| Formula | Case | Theory | Remark | Quadrupole coupling C_Q of ¹⁷O [MHz] | Field-gradient asymmetry η |
|---|---|---|---|---|---|
| low-density amorphous structure of InGaZnO4 at 5.53 grams per cubic centimetre | O atom (bonded to 1 In and 2 Zn; to 2 In and 2 Zn without the defect; 2.94 Å from the defect) at an O vacancy holding one H (charge -1; as H on metal; the missing O was bonded to 1 In, 1 Ga and 2 Zn; nearest metals Zn at 1.9 Å, Ga at 1.9 Å, In at 2.3 Å, Zn at 2.4 Å and Ga at 3.5 Å) | r2SCAN meta-GGA | such values missed their lab check; a learned potential made the glass; it may ionize in a larger cell; metals trap two of the electrons, and in HSE06 such forms are almost never as stable as charge +1 | 5.13 | 0.17 |